PBEsol on r²SCAN geometries predicts that a scandium-on-tantalum substitution ($\mathrm{Sc_{Ta}}$) in C1 Ta1 [Fm-3m, #225] (remark: not checked against measurements) has a Sc impurity formation energy, referenced to bulk Sc and bulk Ta of -0.97 eV.

RPBE on rescaled r²SCAN geometries gives a free-standing 0.77 nm diameter [110] nanowire of Al3 Ru2 [I4/mmm, #139] (15 atoms per repeat, as Al9Ru6) (remark: this method missed its lab check on elements' work functions) a Φ of 4.10 eV.

PBEsol ΔSCF on r²SCAN geometries gives an O atom (bonded to 3 Hf at 2.08 to 2.16 Å and 1 Ti at 2.23 Å; 2.9 Å from the defect's centre; 2.2 Å into the monoclinic HfO2(010) from the electrode's outer plane) at an O vacancy (2.2 Å into the monoclinic HfO2(010) from the electrode's outer plane) in a stack of m-HfO$_{2}$(010) with TiN(001) top and bottom electrodes (remark: atoms' shifts narrowly missed their lab check; one small model of the interface; the stack has a lower, rebuilt form; the oxide's binding energies are probably too high) a Fermi-level-referenced O 1s binding energy (calibrated with one measured line) of 531.61 eV.

DD-RSH-CAM gives a rhodium-on-boron substitution ($\mathrm{Rh_{B}}$) in zinc-blende BAs (remark: less sure for a partly filled d or f shell; a charge may not be stable) an ε(+2/+1) − E$_{v}$ of 0.05 eV and an E$_{c}$ − ε(+2/+1) of 1.75 eV.

r2SCAN predicts that the silicon–magnesium complex ($\mathrm{Si_{Ga}}$–$\mathrm{Mg_{Ga}}$) in β-Ga$_{2}$O$_{3}$ [C2/m, #12] (charge 0, on the Ga site with 6 O at 1.94 to 2.07 Å and the Ga site with 4 O at 1.84 to 1.87 Å) has a Bader partial charge q on one oxygen atom lying 0.8 Å from the defect center of -1.52 e, a net Bader charge of one oxygen atom located 2.2 Å from the center of the defect, for the lower-valued of 2 kinds of site there of -1.48 e, a Bader charge of one O atom 2.2 Å from the defect center (higher value of the 2 types at that distance) of -1.35 e, a Bader partial charge q on one oxygen atom lying 2.3 Å from the defect center of -1.34 e, a net Bader charge of one gallium atom located 2.7 Å from the center of the defect, for the lower-valued of 2 kinds of site there of 1.92 e and a Bader charge of one Ga atom 2.7 Å from the defect center (higher value of the 2 types at that distance) of 1.99 e.

r²SCAN molecular dynamics gives the recoil ejection of C from the surface of diamond(111), with one H on each top C atom (kick along the outward normal to the C atom, which has 4 C-C bonds to the surface and lies 1.59 Å below the highest atom, 0.88 nm² cell at 0 K, one trajectory after a recoil of 25.55 eV) a restoring force on C at 2.73 fs of 11.56 eV/Å, a restoring force on C at 5.81 fs of 9.42 eV/Å, a restoring force on C at 8.79 fs of 12.63 eV/Å, a restoring force on C at 13.24 fs of 7.76 eV/Å, a restoring force on C at 18.89 fs of 6.66 eV/Å and a restoring force on C at 27.67 fs of 1.40 eV/Å.

rev-vdW-DF2 gives an ordered monolayer of the carboxylic acid C8H8O2 (R-COOH → RCOO* + ½ H2, R = benzyl) on unmodified NiAl (110) surface (3.46 molecules per nm², 2 per cell) (remark: this kind of calculation missed its lab check) a monolayer thickness (top atom of the uncoated surface to top atom of the molecules, excluding H) of 6.6 Å.

PBEsol on HSE06 geometries predicts that the magnesium–magnesium complex ($\mathrm{Mg_{Al}}$–$\mathrm{Mg_{Al}}$) in 2H-AlN (charge -1, spin 1/2, about Cs symmetry, nucleus: Mg with 4 N at 1.99 to 2.14 Å, part of the defect, 2.14 Å from the atom with the most spin) has an e²qQ/h for ²⁵Mg of 13.2 MHz and a Voronoi spin population of the atom of 0.018 electrons.

PBEsol on r²SCAN+rVV10 geometries gives a shorted thin-film capacitor of wurtzite-structured Zn$_{0.67}$Mg$_{0.33}$O(0001) with Ta-terminated TaC(111) as top and bottom electrodes (8 cation planes thick, ordered alloy with zigzag chains of the rarer cation, rock-salt TaC strained to fit the film, single domain) (remark: the same calculation in r2SCAN+rVV10 missed its lab check; an interface reacted; a band edge is near the Fermi level in r2SCAN+rVV10, so carriers may spill into the film; includes any change in the interface's bonding) a ΔΦ$_{B}$ for electrons (P away from electrode − P toward electrode) of 0.23 eV.

HISS predicts that the hydrogen–tungsten complex ($\mathrm{H_{i}}$–$\mathrm{W_{Hf}}$) in monoclinic HfO$_{2}$ [P2$_{1}$/c, #14] (net spin 2 μB at charge -1 and 1 μB at charge -2, in a metastable form at charge -2) (remark: such values missed their lab check) has a Franck–Condon shift d$_{FC}$ in charge state -1, from the geometry of charge state -2 of 1.33 eV, an electron–phonon coupling strength (Huang–Rhys factor) in charge state -1, from the geometry of charge state -2 of 44, a ħΩ (charge -1, -1/-2 configuration coordinate) of 26 meV and a ħΩ (charge -2, -1/-2 configuration coordinate) of 24 meV.

r2SCAN predicts that N trapped at a vacancy of Nb in C1 Nb1 [Fm-3m, #225] (N next to 5 Nb, host C displaced off the lattice sites) (remark: rough, from a coarse k-mesh) has a defect relaxation volume of -3.6 Å3.

r²SCAN+rVV10 predicts that GeH4 adsorbed on bare GaN(10-10) (coverage 1.01 per nm², intact) (remark: at best metastable, as a reacted form is lower in r2SCAN+rVV10) has a Bader charge on the adsorbate (net, positive for electron loss) of 0.05 e and a vacuum-level change caused by the adsorbate of -0.47 eV.

r²SCAN+rVV10 predicts that a vacuum-separated Hf$_{0.5}$Zr$_{0.5}$O$_{2}$ (101) slab containing 6 cation planes and constructed from the tetragonal structure (space group P42/nmc) (indexed on a 3.6 × 3.6 × 5.2 Å cell, Hf and Zr in alternate planes, bare, doped with 1 Ge for Hf per 45 Å² cell, dopants in the middle layers) (remark: not checked against measurements) has a layer-resolved mean bond-vector change on doping, cation layer 1 from either surface, face-averaged of 0.11 Å, a layer-resolved mean bond-vector change on doping, cation layer 2 from either surface, face-averaged of 0.14 Å and a layer-resolved mean bond-vector change on doping, cation layer 3 from either surface, face-averaged of 0.22 Å.

HSE06 predicts that a near-interface N vacancy with incorporated O in the Si$_{3}$N$_{4}$/Si(001) stack (0.3 Å into the amorphous Si3N4 from interface 1) (remark: one site in one model; the defect moves or rebonds away from this site; includes a wider rearrangement of the stack; its depth differs with its charge; not checked against measurements) has a ΔE$_{pass}$ (molecular O$_{2}$ reference, E$_{F}$ at Si midgap, negative if exothermic) of -7.21 eV and an energy of passivation by H$_{2}$O with release of H$_{2}$ (exothermic if negative), Fermi level at mid-gap of silicon of -4.59 eV.

RPBE//rev-vdW-DF2 predicts that splitting of HCOOH* into HCO* and OH* on the (211) face of iridium with preadsorbed fluorine at 12.8 × 10¹⁴ cm⁻² (1.09 nm² cell) (remark: the layer rearranges into a higher form than its reference, and a lower one may exist; the barrier may be too high, as the path starts above the reactants' lowest state) has a reverse activation energy relative to the separately adsorbed products of 0.79 eV.

ωB97M-V//ωB97X-D3(BJ) gives the gas-phase abstraction Cu(iPr-amd) + NH2 → Cu(CH3CH(CH2)NC(CH3)NCH(CH3)CH3) + NH3 (iPr-amd: N,N'-diisopropylacetamidinate) (remark: this method missed its lab check on activation energies; the saddle lies below the separated products) a H(TS) − H(separated reactants) at 298 K on the doublet (S = 1/2) surface of -50.3 kJ mol⁻¹.

PBEsol predicts that Al1 Ni3 [Pm-3m, #221] (L12 structure, in tension along [100], other stresses relaxed) (remark: past the first instability in PBEsol) has a volumetric strain at a tensile strain of 12.5% of 4.6 %, a volumetric strain at a tensile strain of 15% of 5.9 %, a volumetric strain at a tensile strain of 17.5% of 7.3 %, a volumetric strain at a tensile strain of 20% of 8.9 %, a volumetric strain at a tensile strain of 22.5% of 10.4 % and a volumetric strain at a tensile strain of 25% of 12.0 %.

HSE06 gives V_O near the interface of orthorhombic HfO$_{2}$ with its (100) face on amorphous SiO$_{2}$ (3.0 Å into the orthorhombic HfO2 from interface 1, total charge 0, reaction: among the atoms of the O vacancy + H2, a step that breaks Hf-H and forms Hf-H and Hf-H) (remark: one path at one site in one model; the start was held apart, and is no minimum; not checked against measurements) a reaction energy ΔE$_{r}$ (E$_{FS}$ − E$_{IS}$) of -0.58 eV.

r²SCAN+rVV10//rev-vdW-DF2 gives the elementary step *SiH$_{2}$I$_{2}$ → *SiH$_{2}$I + *I on Si-terminated C54-TiSi$_{2}$(111) in the presence of 10.3 preadsorbed CH$_{3}$ per nm² (1.36 nm² cell) (remark: the same calculation in rev-vdW-DF2 missed its lab check on clean surfaces' barriers; the layer has a lower arrangement that the search missed; the surface itself rearranges; counts from the reactant's rearranged layer; may include a further rebuilding of the surface; the barrier may be too low, as DFT didn't follow the whole path) a transition-state energy relative to the gas-phase reactant of 1.29 eV.

HISS + one-dimensional multiphonon theory with HSE06 coupling predicts that a rhenium-on-cadmium substitution ($\mathrm{Re_{Cd}}$) in zinc-blende CdTe (net spin 0 μB at charge +1 and 1 μB at charge 0, in a metastable form at charge 0) (remark: a lower electronic state was found; from an extrapolated curve; other routes probably dominate; such values missed their lab check badly, and real capture can be far faster) has a σ$_{n}$ (direct multiphonon, 300 K, q = +1) of 1.7e-16 cm².

PBEsol gives S diffusion along the Σ13 (320)[001] symmetric tilt grain boundary in fcc Cu (remark: the same calculation in r2SCAN missed its lab check) an activation energy Q for diffusion parallel to [001], incl. any defect formation of 0.90 eV and an activation energy Q for diffusion parallel to [2-30], incl. any defect formation of 1.48 eV.

HSE06 (partly with r²SCAN force constants) + T-matrix and Boltzmann transport gives a boron-on-selenium substitution ($\mathrm{B_{Se}}$) in zinc-blende ZnSe (charge -1, 2 unpaired electrons, no free-carrier scattering, 1e20 defects/cm³) (remark: the same calculation in r2SCAN missed its lab check on dopants that give free carriers; leaves out scattering by the defect's spin or reorientation; from a small supercell, whose images affect the defect strongly) a lattice thermal conductivity κ$_{L}$ at 300 K in the mass-only approximation for defect scattering of 15.9 W m⁻¹ K⁻¹.

HISS gives C on O's site with added H near the interface of amorphous Al2O3 on β-Ga2O3(-201) (3.4 Å into the β-Ga2O3 from interface 1) (remark: one site in one model; includes a wider rearrangement of the stack; the same calculation in HSE06 missed its lab check) a (+3/+1) charge-state transition level above the valence-band edge of β-Ga$_{2}$O$_{3}$ of 3.15 eV.

optB86b-vdW on r²SCAN geometries gives Zn on Ta's site in Ta [P42/mnm] (the lowest of the inequivalent sites) (remark: not checked against measurements) a solution energy of Zn relative to bulk Zn of -0.02 eV.

DD-r²SCAN predicts that the tantalum–nitrogen complex ($\mathrm{Ta_{Zr}}$–$\mathrm{N_{O}}$) in baddeleyite (ZrO$_{2}$) (in its lowest form at each charge) (remark: not checked against measurements) has a relaxation volume of the defect with charge 0 of -2.6 Å3, a rate of change of formation energy with (001) in-plane biaxial tensile strain at charge 0 of 73 meV/% and a ∂E$_{form}$/∂ε for [100] uniaxial loading with free lateral relaxation, tensile strain positive, charge 0 of 13 meV/%.

r2SCAN gives Be on Ta's site in amorphous Ta50C25N25 (mean over sites) (remark: not checked against measurements; a learned potential made the glass; only 1 site gave a value; sites were chosen for an easy hop of the host's atom) a binding energy with an adjacent tantalum vacancy, positive when binding is favorable of 0.27 eV and a vacancy-hop activation energy relative to Ta self-diffusion (migration barrier difference minus binding energy) of -1.31 eV.

r²SCAN with a full core hole gives an O atom (neighbours In at 2.08 Å (which has 5 O), In at 2.11 Å (5 O), In at 2.18 Å (6 O); 2.24 Å from the defect) at an O vacancy (charge +2; the missing O was bonded to 3 In; nearest metals In at 2.2 Å, In at 2.3 Å, In at 2.5 Å, In at 3.4 Å and In at 3.4 Å) in amorphous indium gallium oxide with an atomic In:Ga ratio of 2:1 (1 eV broadening, energy scale calibrated to ZnO's measured peak) (remark: such values missed their lab check; a learned potential made the glass) a photon energy at which the O K-edge absorption cross section first reaches 0.25 Mb of 531.33 eV, an O K-edge XAS centroid (528–548 eV) of 538.20 eV, an O K-edge NEXAFS peak position (1st of 3) of 533.0 eV, an E$_{peak}$ (O K-edge XAS, 2nd of 3 peaks) of 536.7 eV and a hν at O K-edge XAS peak 3 of 3 of 540.9 eV.

r2SCAN predicts that interstitial F at the C core of the 30° Shockley partial in C1 Si1 [F-43m, #216] (Burgers vector 1/6⟨112⟩, line along ⟨110⟩, glide plane (111), core structure: glide set, with its core atoms paired along the line, one defect per 12.3 Å of line) has a d$_{NN}$(F) at the dislocation core, q = -1 of 1.92 Å, a Löwdin atomic charge of F at the dislocation core (defect charge state -1) of -0.50 e, a distance from the dislocation core center to the most stable site, q = -1 of 0.2 Å and a percentage excess in Voronoi volume, in the pristine core, at its preferred site in charge state -1 of 3.7 %.

B2GP-PLYP-D3(BJ)//ωB97X-D3(BJ) gives the gas-phase dissociative ionization e⁻ + Ti(SiMe3)(OMe)3 → Ti(SiMe3)(OMe)2⁺ (rearranged) + OCH3 + 2 e⁻ (remark: not checked against measurements) a thermochemical threshold E$_{th}$(0 K) of 10.35 eV.

r²SCAN with semicore states predicts that a Ga atom (bonded to 5 O at 1.85 to 2.12 Å) in amorphous indium gallium oxide with an atomic In:Ga ratio of 1:1 (defect-free, quenched sample 6) (remark: such values missed their lab check; a learned potential made the glass) has a ⁷¹Ga C_Q of -32.3 MHz.

r2SCAN predicts that an In atom (neighbours O at 2.17, 2.18, 2.20, 2.24 and 2.27 Å; H at 1.84 Å; nearest metal In at 3.22 Å; 1.84 Å from the defect) at interstitial H (charge -1; as H on metal; nearest metals In at 1.8 Å, In at 2.0 Å, Zn at 2.9 Å, Zn at 3.1 Å and In at 3.4 Å) in amorphous indium zinc oxide with an atomic In:Zn ratio of 2:1 (remark: not checked against measurements; a learned potential made the glass; usually not the lowest form at this charge; without the cell's charged background, about 0.2 eV higher per unit of positive charge; with the core hole its sign may differ) has a ΔE$_{B}$(In 1s, initial state) with respect to the pristine-film In average of -0.09 eV and an In 1s binding energy shift in the initial-state approximation, relative to the same atom without the defect of -0.19 eV.

r²SCAN+rVV10//rev-vdW-DF2 gives SiH$_{2}$CH$_{3}$ on Me-amd-precovered Ni/Si-terminated NiSi(111) (1.9 Me-amd/nm²) (1.54 nm² cell, Me-amd: N,N'-dimethylacetamidinate) (remark: the same calculation in rev-vdW-DF2 missed its lab check on clean surfaces; the layer rearranges into a higher form than its reference, and a lower one may exist; the search may have missed a lower arrangement of the layer; the clean surface's cell may differ in width) a coverage-induced change in adsorption energy from the clean surface (positive if weaker) of 0.31 eV.